PBEsol ΔSCF on r²SCAN+rVV10 geometries gives an N atom (in C8H24N4Ta; bonded to 2 C and Ta; one of 2 alike) of reacted Ta(NMe2)5 (split into C8H24N4Ta (on Al and O) and C2H6N (on Al)) on clean (0001) face of Al$_2$O$_3$ in the alpha phase (surface coverage 0.73 nm⁻²) (remark: its lab check passed, but had no case like this; other products may be lower) a N 1s core-electron binding energy (CEBE) from the adsorbate-free substrate's vacuum level on a scale anchored to one measured line of 404.04 eV.

r²SCAN+rVV10 gives the etch step (*Si)2(*SiCl)SiCl + CF2(g) → (*Si)2SiCl-CF2-*SiCl (CF2 inserting into the Si-Si dimer bond) on Si(100)-(2×1), with one Cl on each dimer atom (1.18 nm² cell) (remark: not checked against measurements) an adsorption energy ΔE$_{ads}$ of the unreacted species (more negative = more strongly bound) of -0.13 eV and a product energy minus the sum of the isolated reactant energies of -2.30 eV.

DFT (r2SCAN) gives an O atom (bonded to 1 In and 3 Zn; 3.06 Å from the defect) at interstitial H (charge -1; as a hydroxyl; nearest metals Zn at 2.1 Å, Ga at 2.3 Å, Ga at 2.5 Å, In at 2.9 Å and In at 3.2 Å) in InGaZnO$_4$ (amorphous, quench rate = 270 K/ps) (remark: such values missed their lab check; a learned potential made the glass; metals trap two of the electrons, and in HSE06 such forms are almost never as stable as charge +1; includes a lasting rearrangement of the glass) a ¹⁷O QCC (C_Q) of 2.14 MHz and a quadrupolar asymmetry parameter η$_Q$ of 0.48.

optB88-vdW//rev-vdW-DF2 predicts that NH$_2$(a) + O(a) → NH(a) + OH(a) on C54 TiSi$_2$(111) (Si-terminated) (remark: not checked against measurements) has a reaction energy for separately adsorbed reactants and products of 0.57 eV.

ωB97M-V//ωB97X-D3(BJ) predicts that the reaction SI⁻(g) → S(g) + I⁻(g) (remark: not checked against measurements) has a dissociation energy at 0 K of 1.78 eV.

HISS predicts that oxygen vacancy near the a-Al$_2$O$_3$/a-In$_3$GaZn$_2$O$_8$ interface (site in the amorphous Al$_2$O$_3$ film, 0.4 Å off interface 1, CN = 3 (Al)) (remark: one site in one model; one charge is only metastable; the same calculation in HSE06 missed its lab check) has a trap energy E$_T$ − E$_V$ for the +1/0 transition, with respect to the a-In$_3$GaZn$_2$O$_8$ valence band of 3.44 eV.

r²SCAN+rVV10 predicts that the reaction Mo(CO)6 → Mo(CO)5* + CO* at a full inhibitor layer of hexafluoroacetylacetone (enol) (bound by Hhfac → C5HO2F6* + ½ H2; 2.6 per nm²), less one molecule per cell, on clean (110) surface of molybdenum (1.54 nm² of surface per supercell) has a net Bader charge of the reacting C atom at the TS of 0.21 e.

HSE06 (relaxed in HSE06) predicts that one Cl atom replacing one O atom in amorphous In-Ga-Zn oxide (In:Ga:Zn atomic ratio 2:1:1) (at an O site with original In–O bond lengths of 2.02, 2.06 and 2.12 Å, E$_F$ at the CBM, referenced to ½Cl$_2$ and ½O$_2$) (remark: a learned potential made the glass; not checked against measurements; one site in one model; the ion has left its site, so it's more like an interstitial near a neutral vacancy) has an E$_f$ (q = -1) of 2.59 eV.

DFT-PBEsol gives Sc-doped zinc-blende GaN (50% of cations replaced) (fully relaxed Ga$_{24}$Sc$_{24}$N$_{48}$ supercell, one special quasi-random structure) (remark: not checked against measurements) an energy referenced to the wurtzite polymorph of 64.7 meV per formula unit.

DFT (r2SCAN) predicts that the R3m phase of InGaZnO$_4$ with hydrogen impurities occupying 1.56% of the oxygen lattice sites (7.7×10²⁰ per cm³) (crystal with Ga and Zn in separate layers, periodic array of neutral dopants, site beside 1 Ga and 3 Zn, at the undoped r2SCAN lattice, no spin-orbit coupling) (remark: not checked against measurements) has a Fermi energy measured from the bottom of the conduction band for rigid filling of the undoped host bands with as many electrons of 1.000 eV and a DOS at the Fermi level in the rigid-band approximation (undoped host, same electron density) of 1.5e+21 per eV per cm³.

LDA on r²SCAN+rVV10 geometries gives an m-HfO$_2$ ($\bar{1}$11) slab in vacuum (P21/c, 6 cation layers) (no surface passivation, Al incorporated on Hf sites of the uppermost cation layer, 2 per 44 Å² cell along with 1 oxygen vacancy) (remark: the same calculation in r2SCAN+rVV10 missed its lab check) an energy of segregation from the centre of the film (negative if exothermic) of -0.643 eV per Al.

r²SCAN+rVV10//rev-vdW-DF2 predicts that the surface reaction CH$_3$CO* + O* ⟶ CH$_2$CO* + OH* on the Ir(111) slab (remark: the same calculation in rev-vdW-DF2 missed its lab check; the barrier may be too low, as DFT didn't follow the whole path) has an E$_a$ relative to separately adsorbed reactants of 1.29 eV.